Computed values

Compound & Space group & Case & Functional & Remark & Result \\
\hline
zirconium disilicide (ZrSi$_2$) & Cmcm, No. 63 & randomly placed Zr atoms on Si sites, 5.9 defects per 100 lattice sites, i.e. 9% of the Si sublattice & PBEsol & the lattice partly rebuilt itself on relaxing & typical d$_{NN}$(Zr–Zr) 2.97 Å; typical separation of Zr from its nearest Si neighbour 2.67 Å; typical d$_{NN}$(Si–Si) 2.46 Å \\
zirconium trialuminide (Al$_3$Zr) & I4/mmm, No. 139 & randomly placed Zr vacancies, D0_23 structure, 5.8 defects per 100 lattice sites, i.e. 23% of the Zr sublattice & PBEsol & - & typical d$_{NN}$(Zr–Zr) 3.93 Å; typical separation of Zr from its nearest Al neighbour 2.80 Å; typical d$_{NN}$(Al–Al) 2.78 Å \\
ZrAl & Cmcm, No. 63 & randomly placed Al atoms on Zr sites, 6.2 defects per 100 lattice sites, i.e. 12% of the Zr sublattice & PBEsol & - & typical d$_{NN}$(Zr–Zr) 3.18 Å; typical separation of Zr from its nearest Al neighbour 2.85 Å; typical d$_{NN}$(Al–Al) 2.63 Å \\